Calculated properties

Calculations on TaCrTiC [P-3m1] (at 15 GPa) with PET-OMat-S (machine-learned potential) yield a volume per atom of 12.5 Å3/atom.
Calculations on ZrPtS₄ [P2/m] (+4.5% shear strain between [010] and [001]) with GW (G₀W₀@LDA) yield a computed smallest direct gap of 1.377 eV.
Calculations on CoNiCuAl₃ [Cmcm] with DFT-r2SCAN yield a volume per atom of 12.2 Å3/atom.
Calculations on La₃Hg [I4/mmm] with DFT-PBEsol yield an a-axis length of 4.836 Å, a cell length c of 10.09 Å, a density of 8.689 g cm⁻³ and a mean NN distance of 3.419 Å.
With DFT (LDA), we obtain for ReSSe [P-3m1] a volume per atom of 17.6 Å3/atom.
With PET-OMat-S (machine-learned potential), we obtain for A15 Nb₃Al [Pm-3n] a volume per atom of 17.7 Å3/atom.
Calculations on PtCuAl₃ [P3m1] with PET-OMAD-S (machine-learned potential) (remark: without LO-TO splitting) yield a highest phonon wavenumber at q = 0 (without LO–TO splitting) of 362 1/cm.
Calculations on HfSnTi₂O₈ [P2] with PET-OMat-S (machine-learned potential) yield a lowest zone-center optical phonon frequency (negative if imaginary) of 107.1 1/cm.